DFT results

compound, space group, theory, bulk elastic modulus [GPa]
In2AlAs3, "I-4m2, tetragonal", r2SCAN, 63
alpha-lanthanum sesquisulfide, -, r²SCAN+rVV10, 77
Tb5Au2Bi, "I4/mcm, tetragonal", r2SCAN, 66
caesium manganate, "Pnma, orthorhombic", r²SCAN+U, 26